Simulation summary

Task: estimate the ωB97M-V/SMD//B3LYP-D4 with no outer waters result for [MoO(C₅H₇O₂)(OH)₂(H₂O)] in aqueous solution (distorted octahedral, doublet, ligand bound by 2 carbonyl O; ligand, in any protonation state: acetylacetonate).
Answer: Mo spin population 0.98

Task: estimate the RPBE//rev-vdW-DF2 result for the reaction MoHCp(CO)3* + H* → MoH(CO)3* + CpH* on Mo(110) precovered with 11.4 H per nm² (lateral cell area: 1.75 nm²) (remark: it may split as it lands; the barrier may be far too high, as the path may not begin at the reactant's lowest pose; the path's real top is probably higher; only an estimate, as no saddle converged).
Answer: activation energy Ea (reference: reactants adsorbed separately) 3.74 eV

Q: What does DFT (r2SCAN) give for Al on Zr's site next to Ca on Zr's site in monoclinic ZrO2 [P21/c] (charge -3) (remark: such values missed their lab check)?
A: The initial-state O 1s BE shift vs. pristine bulk (one atom, 0.9 Å from defect center) is -1.46 eV, the initial-state O 1s BE shift vs. pristine bulk (one atom, 2.2 Å from defect center) is -0.62 eV, the initial-state O 1s BE shift vs. pristine bulk (one atom, 2.4 Å from defect center) is -0.70 eV, the initial-state O 1s BE shift vs. pristine bulk (one atom, 2.5 Å from defect center) is -0.82 eV, the initial-state O 1s core-level shift (CLS, binding-energy scale) from the perfect lattice for one atom in the shell 3.1 Å from the defect center, ranked 3rd of the shell's 3 site classes by decreasing value is -1.02 eV and the initial-state ΔEB(O 1s) w.r.t. perfect crystal (one atom at r = 3.1 Å from defect center, 2nd highest value of 3 site types at this r) is -0.76 eV.

Task: estimate the harmonic transition-state theory on rev-vdW-DF2 result for the reaction CH2C(O)CHC(O)O* → CH2C(O)CHCO* + O* on Rh(100) (remark: this method missed its lab check on barriers).
Answer: log10(k1/s⁻¹), forward step, T = 200 °C 0.9, log10(k1/s⁻¹), forward step, T = 300 °C 3.1, log10(k1/s⁻¹), forward step, T = 400 °C 4.6 and base-10 logarithm of the per-site reverse rate constant in s⁻¹ at 300 °C and unit coverages 1.0

Q: What does DFT (PBEsol) give for wurtzite GaN with Sr on 12.5% of the cation sites and Hf on 12.5% of the cation sites (stress-free, one quasi-random Ga36Sr6Hf6N48 cell, uniform polarization reversal through the layered hexagonal structure) (remark: the same calculation in r2SCAN+rVV10 missed its lab check; real films switch at far lower fields)?
A: The intrinsic coercive field for forward switching, from the steepest slope of the energy path is 27.3 MV/cm and the backward intrinsic coercive field (maximum-slope estimate from the switching path) is 26.6 MV/cm.

Q: What does rev-vdW-DF2 give for the band of the antisymmetric N-C stretch of CH3 bonded to N (mixed with the rock of CH3 bonded to N; one mode per cell) at the reacting site before the step NMe2* + H* → HNMe2 (earlier: HNMe2 dissociates at a bond to H) on clean Ru(0001) (A_cell = 1.0 nm²) (remark: not checked against measurements)?
A: The IR intensity per cell with the field normal to the surface is 0.1 km/mol.

Task: estimate the DFT (r2SCAN) result for an In atom (bonded to 4 O; to 5 O without the defect; 2.81 Å from the defect) at an O vacancy holding one H (charge +1; as H on metal; the missing O was bonded to 2 In and 2 Ga; nearest metals Ga at 1.9 Å, Ga at 2.4 Å, In at 2.4 Å, In at 2.8 Å and In at 3.4 Å) in amorphous In-Ga-Zn-O (In:Ga:Zn = 2:3:1) (remark: not checked against measurements; a learned potential made the glass; without the cell's charged background, about 0.2 eV higher per unit of positive charge; with the core hole its sign may differ).
Answer: initial-state In 1s core-level shift (CLS) from the mean In binding energy in the defect-free film 0.63 eV and In 1s BE shift (initial state only, same atom, defective minus pristine) 0.52 eV

Task: estimate the r2SCAN+rVV10 result for the reaction O-VO(OiPr)2* + H2O → O-V(OH)2(OiPr)2* (addition across a double bond; following O-H* + VO(OiPr)3 → O-VO(OiPr)2* + iPrOH; the grafted V is bonded to one O of the surface) on OH-terminated α-cristobalite SiO₂(101), 4.9 single SiOH/nm² (lateral cell area of 1.63 nm²) (remark: not checked against measurements).
Answer: pre-reaction adsorption energy, negative when bound -0.73 eV, reaction energy with the separated reactants as the zero of energy, to the product 0.13 eV and reaction energy at the most stable site found, from separated reactants to product 0.00 eV

Q: What does r2SCAN+rVV10 + transition-state theory with a kT/h prefactor give for Si• with Ge, O and Si back bonds near the interface of HfO₂/SiO₂ on Si₀.₅Ge₀.₅(001) coherently strained to Si (0.4 Å into the Si0.5Ge0.5 from interface 4, the lower (001) face of Si0.5Ge0.5 against SiO2, total charge 0, reaction: Si-H + H′2 → Si-H′ + HH′) (remark: one path at one site in one model; the products have a lower arrangement; the same calculation in HSE06 missed its lab check)?
A: The zero-point-corrected log10 of the reverse reaction rate in s⁻¹ at 125 °C is -7.2 and the zero-point-corrected log10 of the reverse reaction rate in s⁻¹ at 400 °C is 1.3.

Task: estimate the DFT (r2SCAN) result for an In atom (bonded to 5 O; 3.85 Å from the defect) at interstitial H (charge -1; as H on metal; nearest metals Ga at 1.6 Å, Ga at 2.9 Å, In at 3.0 Å, Zn at 3.5 Å and Ga at 3.5 Å) in amorphous In-Ga-Zn-O (In:Ga:Zn = 3:2:1) (remark: not checked against measurements; a learned potential made the glass; usually not the lowest form at this charge; without the cell's charged background, about 0.2 eV higher per unit of positive charge; with the core hole its sign may differ).
Answer: initial-state In 1s core-level shift (CLS) from the mean In binding energy in the defect-free film 0.80 eV and In 1s BE shift (initial state only, same atom, defective minus pristine) -0.03 eV

Task: estimate the ωB97M-V/C-PCM//B3LYP-D4 result for the Ge-Ge bond of the germanium cluster model GeH(OH)₂-GeH₃ undergoing oxidation by H₂O₂ plus F⁻ in aqueous solution (extra explicit H2O: 3, etchant: 1 M and preassociated, oxidation: multistep) (remark: this method missed its lab check; the change with temperature is unreliable; ωB97M-V's barriers for Ge and SiGe are far above those from measured etch rates).
Answer: per-bond log10 TST rate (rate in s⁻¹) for 1 M preassociated etchant at T = 80 °C -5.4

Q: What does PBE0-D3(BJ) on r2SCAN+rVV10 geometries give for the reaction Se-Se + H2 → Se-H + H-Se of one molecule with one Se-Se bond in As₂Se₃ glass (bond length 2.37 Å at one typical site, Se under attack bonded to 1 Se and 1 As, leaving Se to 1 Se and 1 As, inclined 101° to the bond) (remark: barely checked against measurements; a learned potential made the glass; other bonds change too; probably about 0.2 eV too low, to judge by coupled cluster on molecules)?
A: The barrier height ΔE‡ relative to the infinitely separated molecule and glass is 2.06 eV and the barrier to reaction from the molecule's energetically most favourable state beside the bond is 2.06 eV.

Task: estimate the DFT (r2SCAN) result for a Ga atom (bonded to 4 O; 2.90 Å from the defect) at an O vacancy holding two H (charge +2; as one H on metal and a hydroxyl; the missing O was bonded to 2 Ga and 1 Zn; nearest metals Ga at 1.9 Å, Ga at 1.9 Å, Ga at 2.9 Å, Zn at 3.0 Å and Zn at 3.3 Å) in a-GaZnO (Ga:Zn = 1:2) (remark: such values missed their lab check; a learned potential made the glass).
Answer: ⁷¹Ga QCC (C_Q) -5.6 MHz and EFG asymmetry parameter η 0.64

Task: estimate the BEEF-vdW on rev-vdW-DF2 geometries result for an ordered monolayer of the sulfonic acid C10H5F17O3S (R-SO3H → RSO3* + ½ H2, R = 1H,1H,2H,2H-perfluorodecyl) on clean Pt(111) (grafting density 3.75 molecules/nm², 1 per simulation cell) (remark: this kind of calculation missed its lab check; such changes were mostly too negative; includes a rearrangement of the surface).
Answer: work function change upon coating -0.34 eV

Task: estimate the DFT (r2SCAN) result for SiC [No. 216] (under (001)[100] shear, all other stress components relaxed).
Answer: true shear stress τ at γ = 21% 49.1 GPa, true shear stress τ at γ = 24.5% 54.5 GPa, true shear stress τ at γ = 28% 58.9 GPa, true shear stress τ at γ = 31.5% 63.0 GPa, true shear stress τ at γ = 35% 66.4 GPa and true shear stress τ at γ = 35.9% 67.6 GPa

Q: What does DD-RSH-CAM give for Pd on Ta's site in ferroelectric LiTaO3 [R3c]?
A: The shortest Pd–O bond length, q = +3 is 1.93 Å, the magnitude of the Pd displacement from its lattice site for defect charge +3 is 0.21 Å, the shortest Pd–O bond length, q = +2 is 1.93 Å, the magnitude of the Pd displacement from its lattice site for defect charge +2 is 0.21 Å, the shortest Pd–O bond length, q = +1 is 1.93 Å and the magnitude of the Pd displacement from its lattice site for defect charge +1 is 0.18 Å.

Task: estimate the result of a mean-field microkinetic model on optB88-vdW//rev-vdW-DF2 (worse than guessing on published processes) for thermal ALD of Ir on Ir(100) from Ir(acac)3, then HCOOH (doses: 10 Pa for 2 s then 100 Pa for 10 s, with 5 s purges, acac: acetylacetonate) (remark: this model missed its lab check; the model has no sink for the precursor's carbon, so any that stays limits growth; saturation is unsure, as dense layers rebuild the surface; self-limited growth, with solid C favoured).
Answer: net growth per cycle (GPC) of Ir at 300 °C 0.51 atoms/nm² and net growth per cycle (GPC) of Ir at 400 °C 0.57 atoms/nm²

Task: estimate the HSE06 ΔSCF on r2SCAN geometries result for an oxygen–hafnium divacancy (V_O–V_Hf) in hafnon (HfSiO₄) (charge 0, atom: O with 1 O at 1.49 Å and 1 Si at 1.70 Å, 1.9 Å from the defect) (remark: such values missed their lab check).
Answer: O 1s core-level shift (CLS) referenced to the ideal bulk crystal 2.06 eV

Task: estimate the DFT (r2SCAN) result for S on the Co sublattice at the Σ5 (310)[001] symmetric tilt GB of CoSi₂ with the fluorite structure (replacing Co at the most open boundary site, coverage of one solute atom per 0.89 nm²) (remark: not checked against measurements; a lower, rearranged form isn't counted; the solute relaxes over 1 Å off that site).
Answer: impurity segregation energy with respect to a substitutional lattice site in bulk CoSi₂ (negative if bound) 0.03 eV

Task: estimate the RPBE ΔSCF on r2SCAN+rVV10 geometries result for a surface Ti atom (bonded to 5 N, and to N of the adsorbate; 0.2 Å above the adsorbate-free surface's top heavy atom) beside the adsorbed product of the step SiH3(NiPr2) → SiH3* + NiPr2* on bare TiN(100) surface (at a coverage of 0.86/nm²) (remark: its lab check passed, but had no case like this; the product may have lower forms).
Answer: Ti 2p3/2 binding energy shift relative to the substrate peak 0.50 eV

Task: estimate the G0W0@ωB97X-D3(BJ)//ωB97X-D3(BJ) result for gaseous GeCl3(OAc) (name: (acetato)trichlorogermane).
Answer: ionisation energy of occupied level 7, counted from the highest, degenerate levels grouped 13.9 eV, ionisation energy of occupied level 8, counted from the highest, degenerate levels grouped 14.2 eV, ionisation energy of occupied level 9, counted from the highest, degenerate levels grouped 14.5 eV, ionisation energy of occupied level 10, counted from the highest, degenerate levels grouped 15.0 eV, ionisation energy of occupied level 11, counted from the highest, degenerate levels grouped 15.1 eV and ionisation energy of occupied level 12, counted from the highest, degenerate levels grouped 16.6 eV

Task: estimate the LAK on r2SCAN geometries result for an In atom (neighbours O at 2.07, 2.15, 2.17, 2.17 and 2.24 Å; nearest metal Zn at 2.85 Å; 4.38 Å from the defect) at an O vacancy with one H 2.0 Å away (charge 0; as H on metal; the missing O was bonded to 2 In and 2 Zn; the metals nearest to the vacant site are Zn at 1.9 Å, In at 2.0 Å, In at 2.2 Å, Zn at 3.0 Å and Zn at 3.3 Å) in a-InZnO (In:Zn = 1:2) (remark: a learned potential made the glass; it may ionize in a larger cell; this form is never the stable one in HSE06).
Answer: Ns↑ − Ns↓ in the atom's PAW sphere 0.001 electrons, p-projected spin density integrated over the atomic PAW sphere 0.000 electrons and spin-up minus spin-down d occupation in the atom's PAW sphere 0.000 electrons

Q: What does LAK with a full core hole on r2SCAN geometries give for an O atom (neighbours Ga at 1.88 Å (which has 4 O), Ga at 1.93 Å (4 O), In at 2.31 Å (6 O); 2.22 Å from the defect) at an O vacancy (charge +2; the missing O was bonded to 1 Ga and 2 Zn; nearest metals Ga at 2.2 Å, Zn at 2.4 Å, Zn at 2.6 Å, Ga at 3.2 Å and Ga at 3.5 Å) in amorphous In-Ga-Zn-O (In:Ga:Zn = 1:4:1) (convolved with a 1 eV broadening function, energies calibrated on the observed peak of ZnO) (remark: not checked against measurements; a learned potential made the glass; includes a lasting rearrangement of the glass)?
A: The O K-edge XANES peak height (absolute cross section, peak 1 of 3) is 0.90 Mb, the O K-edge XAS intensity at the top of peak 2 of 3 (as a cross section) is 0.76 Mb and the σ_peak (O K-edge XAS, peak 3 of 3) is 0.74 Mb.

Task: estimate the DLPNO-CCSD(T)/CBS//B3LYP-D4 plus ωB97M-V/SMD solvation result for aqueous HF–H₃O⁺ etching of the Si-O bond of SiF₂-O in the ring cluster SiF₂O(SiH₂O) (model of strained SiO₂) (associative route in 1 M pre-associated etchant with 3 extra explicit solvent waters) (remark: this method missed its lab check; rough, as its top isn't a saddle).
Answer: Gibbs energy of activation at 25 °C taken as the largest increase from the reactants or any preceding minimum 38.8 kJ/mol and per-bond log10 TST rate (rate in s⁻¹) for 1 M preassociated etchant at T = 25 °C 6.0

Q: What does DFT (r2SCAN) give for an O atom (bonded to 1 In, 1 Ga and 2 Zn; 3.09 Å from the defect) at an O vacancy (charge 0; the missing O was bonded to 3 In and 1 Zn; nearest metals In at 1.8 Å, Zn at 2.1 Å, In at 2.3 Å, In at 2.3 Å and Ga at 3.3 Å) in amorphous In-Ga-Zn-O (In:Ga:Zn = 2:1:1) (remark: not checked against measurements; a learned potential made the glass; with the core hole its sign may differ)?
A: The initial-state O 1s core-level shift (CLS) from the mean O binding energy in the defect-free film is -0.27 eV and the O 1s BE shift (initial state only, same atom, defective minus pristine) is 0.02 eV.

Task: estimate the PBEsol ΔSCF on r2SCAN+rVV10 geometries result for an O atom (bonded to H and O; donating an H bond to N) of intact adsorbed H2O2 on bare β-Si3N4(0001) (coverage 0.67 per nm²) (remark: not checked against measurements; the surface is metastable, as it has a lower form; at best metastable, as a reacted form is lower; less sure, as electrons probably drifted into a level that the hole pulls down).
Answer: shift in oxygen 1s binding energy from that of oxygen bonded to hydrogen and oxygen in H₂O₂ vapor -2.94 eV

Q: What does DD-r2SCAN give for Cr replacing Ga (Cr_Ga) in CuAu-I ordered In₀.₅Ga₀.₅As [No. 115] (chemically ordered alloy, most stable configuration at every charge state) (remark: not checked against measurements)?
A: The ε(0/−) − Ev is 0.51 eV, the pressure coefficient of the (0/-1) transition level relative to the valence band maximum is 14 meV/GPa and the pressure coefficient of the (0/-1) transition level relative to the conduction band, as depth below the CBM is 86 meV/GPa.

Q: What does PBEsol ΔSCF on r2SCAN+rVV10 geometries give for a surface Al atom (bonded to 5 O; 2.4 Å below the adsorbate-free surface's top heavy atom) beside reacted BCl3 (split into BCl2 (on Al and O) and Cl (on Al)) on clean amorphous Al₂O₃ (at a coverage of 0.90/nm²) (remark: its lab check passed, but had no case like this; one small patch, and a learned potential made the glass; its calibration, in a metal, may not carry over; other products may be lower)?
A: The Al 2p3/2 core-level binding energy (CLBE, from the surface's pre-adsorption vacuum level, aligned to one measured peak) is 79.83 eV.

Q: What does r2SCAN on HSE06 geometries give for a Sn–C defect pair (Sn_In–C_O) in bixbyite In₂O₃ (charge 0, spin 1/2, on the In site with 6 O at a mean 2.18 Å, about C1 symmetry, nucleus: O with 1 Sn at 2.16 Å and 3 In at 2.16 to 2.29 Å, 2.88 Å from the atom with the most spin)?
A: The ¹⁷O nuclear quadrupole coupling e²Qq/h is 1.78 MHz and the spin-up minus spin-down electron count in the atom's Voronoi cell is 0.053 electrons.

Q: What does DFT (r2SCAN) give for R3m-phase InGaZnO₄ doped on the Zn site at Tl/(Tl + Zn) = 25 at.% (3.1×10²¹ Tl atoms/cm³) (crystalline, Ga and Zn in distinct layers, ordered neutral dopants, lattice constants fixed at pristine r2SCAN values, SOC neglected) (remark: not checked against measurements; its carriers are neither clearly free nor bound)?
A: The theoretical doping-induced band gap change between the host-like band edges is -0.324 eV.

Q: What does transition-state theory on r2SCAN+rVV10 give for the reaction O-H* + O-AlMe2* → (O)2AlMe* + CH4 (later ligand exchange; following O-H* + AlMe3 → O-AlMe2* + CH4; the grafted Al is bonded to one O and one OH of the surface) on hydroxylated hexagonal La₂O₃(0001) (10.0 OH nm⁻²) (lateral cell area of 1.20 nm²) (remark: this method missed its lab check on barriers; may be largely strain; other bonds change too)?
A: The lg(k/s⁻¹) at 100 °C is -3.2, the lg(k/s⁻¹) at 200 °C is 0.0, the lg(k/s⁻¹) at 300 °C is 2.2 and the lg(k/s⁻¹) at 400 °C is 3.6.

Q: What does PBEsol on r2SCAN geometries give for Ir dissolved in Ni₃Si [No. 221] (chemical potentials bounded by the elemental phases or spontaneous vacancy formation, competing compounds not considered) (remark: not checked against measurements)?
A: The equilibrium interstitial diffusion activation energy Q in the Ni-rich limit, measured from its lowest-energy site is 4.89 eV and the equilibrium interstitial diffusion activation energy Q in the Si-rich limit, measured from its lowest-energy site is 5.60 eV.